Calculated properties

According to r²SCAN, hexagonal AgTiTa6S14 (#176) has a shear modulus G of 25 GPa and a Young's modulus of 65 GPa.